Calculated properties

6H-B Ba3NiO9Sb2 by r²SCANh → unit cell dimension a 5.790 Å, c-axis length 14.280 Å [measured: a = 5.837, c = 14.392 Å (hexagonal elpasolite, X-ray diffraction)]
tetragonal KN3 by r²SCAN+D3 → unit cell dimension a 6.066 Å, c-axis length 6.920 Å [measured: a = 6.09, c = 7.056 Å (tetragonal, 298 K)]